DFT results

a-In–Ga–Zn–O with cation ratio In:Ga:Zn = 1:1:2, In atom (bonded to 6 O; 3.99 Å from the defect) at an O vacancy (charge 0; the missing O was bonded to 1 Ga and 3 Zn; nearest metals Ga at 1.4 Å, Zn at 1.7 Å, Zn at 2.0 Å, Zn at 2.2 Å and In at 2.9 Å) | r2SCAN meta-GGA (remark: not checked against measurements; a learned potential made the glass; with the core hole its sign may differ) | initial-state chemical shift of the In 1s binding energy from its mean in the defect-free film: -0.09 eV | change in the atom's initial-state In 1s binding energy on introducing the defect: 0.09 eV